Simulation summary

ZnSn₂O₅ (Cmcm, no. 63) | r2SCAN | effective hole mass along the crystallographic c axis 0.48 m0 | mh* along b 6.4 m0 | mh* along a 36 m0
Zn₃V₄(PO₄)₆ (P-1, no. 2) | HSE06 | calculated minimum direct band gap 3.28 eV